Calculated properties

According to optB88-vdW//rev-vdW-DF2, CHCHCHC* → CCHCHC* + H* on Ir(211) (remark: not checked against measurements) has a reaction energy (each species adsorbed separately) of 0.02 eV. According to DD-r²SCAN, a phosphorus antisite on the gallium site (P_Ga) in zinc-blende gallium phosphide (F-43m, no. 216) (global-minimum configuration found for each charge state) (remark: not checked against measurements) has a lowest principal value of the elastic dipole (positive if it expands the crystal) (charge 0) of -3.7 eV, a middle principal value of the elastic dipole (positive if it expands the crystal) (charge 0) of -3.7 eV and a highest principal value of the elastic dipole (positive if it expands the crystal) (charge 0) of 5.9 eV. According to transition-state theory on HSE06-D3(BJ)//r²SCAN+rVV10, the etch step (*Si)2(*SiH)CH + HCl(g) → (*Si)2CH2 + *SiHCl (HCl breaking the C-Si dimer bond; C in place of the reacting Si atom) on H-Si(100) surface (2×1, 1 H on each dimer atom) (lateral cell size: 1.18 nm²) (remark: r2SCAN+rVV10 missed its lab check on barriers) has a log10 of the rate of crossing the barrier in s⁻¹ (from the gas at 1 Torr, per free site, 25 °C) of -22.0, a log10 of the rate of crossing the barrier in s⁻¹ (from the gas at 1 Torr, per free site, 250 °C) of -11.2, a log10 of the rate of crossing the barrier in s⁻¹ (from the gas at 1 Torr, per free site, 600 °C) of -5.3, a log10 of the rate constant of crossing the barrier in s⁻¹ (from the adsorbed state, 25 °C) of -17.1, a log10 of the rate constant of crossing the barrier in s⁻¹ (from the adsorbed state, 250 °C) of -4.6 and a log10 of the rate constant of crossing the barrier in s⁻¹ (from the adsorbed state, 600 °C) of 2.1. According to ωB97M-V/SMD//B3LYP-D4, Si-O bond breaking by H3PO4 in the water-solvated Si(CH3)2(OH)-OSiH3 cluster model of a low-permittivity organosilicate (3 additional explicit waters, etchant concentration 1 mol/L, associative mechanism, alternative to the lowest-energy path located) (remark: this method missed its lab check) has a Gibbs energy barrier at 25 °C (largest rise from the reactants or any minimum reached first) of 108.1 kJ/mol. At the PBE0-D3(BJ) on r²SCAN+rVV10 geometries level, the reaction Si-O + HF → Si-F + H-O of one molecule with one Si-O bond in SiO2 glass with six Si atoms per OH group (represented by Si36O75H6) (representative scissile bond of 1.61 Å, attacked Si center 4-fold coordinated by O, departing O 2-fold by Si with a bond angle of 156°) (remark: barely checked against measurements; the glass is a bond-switching model; probably about 0.2 eV too low, to judge by coupled cluster on molecules; the attacked bond doesn't fully break) shows a transition-state energy (relative to the free gas and the empty glass) of 1.20 eV and an activation barrier (from the molecule's lowest state beside the bond) of 1.26 eV. According to r²SCAN molecular dynamics, one impact of a neutral 14 eV Ar atom on C(0001) (graphite) (projectile launched 45° from the normal, aimed to miss one top-layer carbon atom by 1.26 Å and another by 0.43 Å, 0 K substrate) (remark: one trajectory, not a mean) has a kinetic energy of the atoms that stay (at the run's end, after 177 fs) of 4.27 eV, a gain in potential energy (at the run's end, after 177 fs) of 2.33 eV and an energy carried off by the damping that stands for the surrounding solid (at the run's end, after 177 fs) of 1.49 eV. According to DFT (r2SCAN), a carbon substitutional on aluminum neighboring interstitial oxygen (C_Al–O_i) in sapphire (aluminum oxide) (global-minimum configuration found for each charge state) (remark: not checked against measurements) has a relaxation volume (charge +1, Fermi level at the valence band top) of 9.5 Å³, a relaxation volume (charge +1, Fermi level at the conduction band bottom) of 17.4 Å³, a slope of the formation energy with tensile biaxial strain in the (001) plane (charge +1, Fermi level at the valence band top) of -252 meV/%, a slope of the formation energy with tensile strain under uniaxial stress along [100] (charge +1, Fermi level at the valence band top, minimum over orientations) of -120 meV/% and a slope of the formation energy with tensile strain under uniaxial stress along [100] (charge +1, Fermi level at the valence band top, maximum over orientations) of -73 meV/%. According to LAK on r²SCAN geometries, an O atom (bonded to 1 In and 3 Ga; 2.86 Å from the defect) at an O vacancy holding one H (charge +1; as H on metal; the missing O was bonded to 1 In, 1 Ga and 1 Zn; nearest metals Ga at 1.8 Å, Zn at 1.9 Å, In at 2.2 Å, In at 3.5 Å and Ga at 3.5 Å) in non-crystalline In–Ga–Zn oxide with [In]:[Ga]:[Zn] = 2:1:2 (remark: such values missed their lab check; a learned potential made the glass) has a quadrupole coupling C_Q of ¹⁷O of -1.51 MHz. According to r²SCAN-D4/SMD//B3LYP-D4, Ge–Sn bond oxidation in Ge(OH)3-SnH3 (GeSn model cluster) by aqueous HO2⁻ (3 additional explicit water molecules, 1 M etchant, stepwise oxidation) (remark: this method missed its lab check) has a Gibbs energy of the reactant complex relative to the separated reactants (25 °C) of -0.1 kJ/mol, a Gibbs energy of the first transition state relative to the separated reactants (Ge-O forms, 25 °C) of 12.4 kJ/mol, a Gibbs energy of the intermediate relative to the separated reactants (adduct, 25 °C) of -2.0 kJ/mol, a Gibbs energy of the second transition state relative to the separated reactants (Sn-O forms, Ge-Sn breaks, O-O breaks and 2 H transfers, 25 °C) of 12.2 kJ/mol and a Gibbs energy of the product complex relative to the separated reactants (25 °C) of -353.6 kJ/mol. According to LAK on r²SCAN geometries, a Zn atom (bonded to 4 O; 3.86 Å from the defect) at an O vacancy holding two H (charge +2; as one H on metal and a hydroxyl; the missing O was bonded to 1 In and 3 Zn; nearest metals Zn at 2.0 Å, Zn at 2.0 Å, In at 2.1 Å, Zn at 2.4 Å and Zn at 3.6 Å) in non-crystalline In–Ga–Zn oxide with [In]:[Ga]:[Zn] = 1:1:2 (remark: such values missed their lab check; a learned potential made the glass) has a quadrupole coupling C_Q of ⁶⁷Zn of -21.9 MHz. At the DD-r²SCAN level, a lithium substitutional on hafnium (Li_Hf) in monoclinic hafnia (net magnetization 2 μB (q = +1), 1 μB (q = 0)) (remark: the same atoms are lower as another defect; from an extrapolated curve; such values missed their lab check) shows a relaxation energy (charge +1, from the geometry of charge 0) of 1.37 eV and a Huang Rhys factor (charge +1, from the geometry of charge 0) of 36. At the B2GP-PLYP-D3(BJ)//ωB97X-D3(BJ) level, Sn(SiH3)3(g) dissociating to Sn(SiH3)2(g) and SiH3(g) (remark: not checked against measurements) shows a bond dissociation energy at 0 K of 1.98 eV.